First-principles data

amorphous Al2O3 surface with an OH density of 7.2 nm⁻², MoCl5 adsorbed on a full inhibitor layer of butylsilane (bound by SiH3(nBu) + H* → SiC4H11* + H2; 2.7 per nm²), 1.11 nm² cell / transition-state theory on HSE06-D3(BJ)//r²SCAN+rVV10 (remark: not checked against measurements; one patch of a glass that a learned potential made; the slab has a lower form; with estimated vibrations) / activation energy for molecular desorption from the Arrhenius equation at 400 °C: 1.17 eV / log10[k_des,mol (s⁻¹)] at 250 °C: 7.3 / log10[k_des,mol (s⁻¹)] at 400 °C: 9.8 / log10[k_des,mol (s⁻¹)] at 550 °C: 11.4
amorphous SiO2 surface with an OH density of 4.1 nm⁻², MoO2Cl2 adsorbed on a full inhibitor layer of pyridine (bound by pyridine → pyridine*; 2.1 per nm²), less one molecule per cell,, 1.45 nm² cell / transition-state theory on ωB97M-V//r²SCAN+rVV10 (remark: not checked against measurements; one patch of a glass that a learned potential made; the slab has a lower form; with estimated vibrations) / activation energy for molecular desorption from the Arrhenius equation at 400 °C: 0.95 eV / log10[k_des,mol (s⁻¹)] at 250 °C: 8.1 / log10[k_des,mol (s⁻¹)] at 400 °C: 10.2 / log10[k_des,mol (s⁻¹)] at 550 °C: 11.5
amorphous Si3N4 with 4.3 NH2 and 4.3 NH per nm², HfCl4 adsorbed on a full inhibitor layer of butylamine (bound by BuNH2 → C4H11N*; 1.7 per nm²), less one molecule per cell,, 1.16 nm² cell / transition-state theory on HSE06-D3(BJ)//r²SCAN+rVV10 (remark: not checked against measurements; one patch of a glass that a learned potential made; the slab has a lower form; with estimated vibrations) / activation energy for molecular desorption from the Arrhenius equation at 250 °C: 2.94 eV / log10[k_des,mol (s⁻¹)] at 150 °C: -16.3 / log10[k_des,mol (s⁻¹)] at 250 °C: -9.6 / log10[k_des,mol (s⁻¹)] at 350 °C: -5.0
clean (110) facet of W, WCl5 adsorbed on a full inhibitor layer of bis(dimethylamino)dimethylsilane (bound by SiMe2(NMe2)2 → SiC4H12N* + C2H6N*; 1.3 per nm²), less one molecule per cell,, 1.48 nm² cell / transition-state theory on r²SCAN+rVV10 (remark: not checked against measurements; with estimated vibrations) / activation energy for molecular desorption from the Arrhenius equation at 400 °C: 6.23 eV / base-10 logarithm of the Arrhenius A factor for non-dissociative desorption in s⁻¹ at 400 °C: 17.6 / log10[k_des,mol (s⁻¹)] at 250 °C: -42.5 / log10[k_des,mol (s⁻¹)] at 400 °C: -29.1 / log10[k_des,mol (s⁻¹)] at 550 °C: -20.6
clean (0001) facet of Ru, tetrakis(dimethylamido)hafnium adsorbed on a full inhibitor layer of iodoethane (bound by EtI → C2H4* + I* + ½ H2; 2.5 per nm²), less one molecule per cell,, 1.57 nm² cell / transition-state theory on r²SCAN+rVV10 (remark: not checked against measurements; the inhibitors move aside, over an unknown barrier; with estimated vibrations) / activation energy for molecular desorption from the Arrhenius equation at 250 °C: 1.36 eV / base-10 logarithm of the Arrhenius A factor for non-dissociative desorption in s⁻¹ at 250 °C: 23.6 / log10[k_des,mol (s⁻¹)] at 150 °C: 7.3 / log10[k_des,mol (s⁻¹)] at 250 °C: 10.4 / log10[k_des,mol (s⁻¹)] at 350 °C: 12.5